{"formula": "ZrIr5AuAl3", "sg": "P4/mmm", "xc": "r²SCAN", "density [g/cm³]": 15.12, "energy above competing phases [meV/atom]": 26, "cohesive energy [eV/atom]": 6.43, "states at Fermi level [per eV per atom]": 0.34}
{"formula": "BaMgPd", "sg": "P4/nmm", "xc": "r²SCAN", "net magnetic moment [μB per atom]": 0.0}
{"formula": "Ra2ZnAs2", "sg": "Ibam", "xc": "r²SCAN+rVV10", "calculated band gap [eV]": 0.9}
{"formula": "NaLaTi2O6", "sg": "P2_1/m", "case": "compare: structure", "xc": "GGA-PBEsol", "band gap in PBEsol [eV]": 2.45}
{"formula": "silicon (111) surface at −3% applied strain with CN grafted on two-thirds of the sites and CF3 on the rest", "xc": "GGA-PBEsol", "grafting energy [eV per site]": 0.406}
{"formula": "Sr3Zn2O4Cl2", "sg": "I4/mmm", "xc": "r²SCAN", "density [g/cm³]": 4.83, "cohesive energy [eV/atom]": 4.45}
{"formula": "Ca3N2", "sg": "R-3c", "xc": "r²SCAN", "density [g/cm³]": 2.72, "energy above competing phases [meV/atom]": 17, "cohesive energy [eV/atom]": 4.10, "experiment": "Ca3N2 (cubic, Ia-3): density 2.63 g/cm³ (X-ray)"}
{"formula": "GaAs with 17% AlAs, doped with 10^19.75 cm⁻³ Be, grown at 900 °C with anion share 0.7", "xc": "VASP (PBEsol with hybrid band edges)", "log10 of the solubility per cm³": 20.41, "supersaturation [eV]": -0.210}
{"formula": "cubic GaN, doped with 10^15.2 cm⁻³ Mg, grown at 1250 °C with anion share 1 and 10^0 bar of hydrogen, annealed at 1250 °C", "xc": "VASP (PBEsol)", "remark": "hydrogen from H2 or its compound with the anion, whichever gives it the lower chemical potential", "acceptor level [eV]": 0.127}
{"formula": "Li2Ba2LaP2", "sg": "R-3m", "xc": "r²SCAN", "density [g/cm³]": 3.85, "energy above competing phases [meV/atom]": 34, "cohesive energy [eV/atom]": 3.52, "states at Fermi level [per eV per atom]": 0.37}
{"formula": "pašavaite (Pd3Pb2Te2)", "case": "(001)-oriented surface", "xc": "r²SCAN", "work function [eV]": 4.3}
{"formula": "Dy2CBr2", "sg": "R-3m", "xc": "optB86b-vdW", "density [g/cm³]": 7.05, "energy above competing phases [meV/atom]": -18}